Computed values

At the optB88-vdW//PBE0-D3(BJ) level, the gas-phase reaction Al(N(CH3)2)2Cp → Al(N(CH3)2)Cp + N(CH3)2 (remark: not checked against measurements) shows a ΔH_298K of reaction of 329.8 kJ mol⁻¹.
According to rev-vdW-DF2 on r²SCAN+rVV10 geometries, one N2 molecule in OH-containing amorphous SiO2 (OH/Si molar ratio 1/6, cell composition Si36O75H6) (diffusion bottleneck of a single cell, in an Si10O10 ring, centered 2.31 Å from the closest atom of the guest-free glass, closest contact d(N–O) = 2.62 Å) (remark: not checked against measurements; the glass is a bond-switching model; the top is approximate, as no saddle converged) has an Ea for permeation (highest transition state on the easiest route through the glass vs. the free gas) of 0.50 eV and a migration energy Em (deepest site to the peak of the lowest-barrier path across the glass) of 0.77 eV.
At the r2SCAN meta-GGA level, a Ga atom (neighbours O at 1.82, 1.88 and 1.90 Å; nearest metal Zn at 2.80 Å; 3.0 Å from the defect) with the most spin in its sphere at an O vacancy holding one H (charge 0; as H on metal; the missing O was bonded to 2 Ga and 1 Zn; nearest metals Ga at 1.9 Å, Zn at 2.5 Å, Ga at 2.9 Å, Ga at 3.0 Å and In at 3.6 Å) in InGaZnO4 (amorphous) (remark: a learned potential made the glass; this form is never the stable one in HSE06) shows a local s spin magnetization inside the PAW sphere of 0.110 electrons, a np↑ − np↓ within the atomic PAW sphere of 0.117 electrons and a d-projected spin population within the atomic PAW sphere of 0.004 electrons.
According to transition-state theory on HSE06-D3(BJ)//r²SCAN+rVV10, the reaction SnCl4(g) + H* → SnCl3* + HCl(g) (exchange with a surface group; the two bonds swap partners) at a surface Si atom on H/Si(001)-(2×1) (slab model with a 2.36 nm² lateral cell) (remark: not checked against measurements; a higher saddle may lie on the way; other bonds change too) has a log10[k(800 °C)/s⁻¹], starting from the adsorbed state of 8.2 and a log10[k(1000 °C)/s⁻¹], starting from the adsorbed state of 9.0.